DFT results

Mg2Pb5S5Se2 (Cm), -2% uniaxial strain along [010] / GW (G₀W₀@PBEsol) / calculated E_gap: 0.7 eV
TaNbN2 (Imm2, #44) / vdW-DF2 / calculated E_gap: 0.4 eV
TiIrRhGa (I-4m2, #119) / OFR2 / calculated E_gap: 0.0 eV
Ru3PtNiAl5 (P4mm, #99), +4.5% shear strain between [001] and [100] / hybrid DFT (HSE06) / calculated E_gap: 0.0 eV
Zr2SnS6 (P-3m1, #164) / HSE06+D3 / calculated E_gap: 1.9 eV
Ba2SrIn2As4 (C2/m), +2.4% biaxial strain in the (001) plane, other dimensions held / hybrid DFT (HSE06) / calculated E_gap: 0.7 eV
SiH3Cl (Cmc21), at 1 GPa / DD-RSH-CAM / calculated E_gap: 8.8 eV
ReCoIn (I4mm), on the lattice of MnCoIn / hybrid DFT (HSE06) / calculated E_gap: 0.0 eV
Sc2MnAgC (P4/mmm, #123) / SOGGA (remark: not the ground state) / calculated E_gap: 0.0 eV
C2H6Hg (P21/c) / DFT-LDA / calculated E_gap: 4.0 eV
B2Al4Sb3As3 (P3m1, #156) / HSEsol / calculated E_gap: 0.6 eV
Sc2PdCu2 (I4/mmm, #139) / hybrid DFT (HSE06) / calculated E_gap: 0.0 eV
HgBe2Te3 (Imm2, #44) / SG4 / calculated E_gap: 1.1 eV
CdPb2ZnO4 (Imm2, #44), at 7.5 GPa / HSEsol / calculated E_gap: 1.6 eV
AgGa3AsPSe2 (P2), Pmm2 order / hybrid DFT (HSE06) / calculated E_gap: 1.2 eV
CH2N4 (P1, #1) / HSE06+D3(BJ) / calculated E_gap: 6.8 eV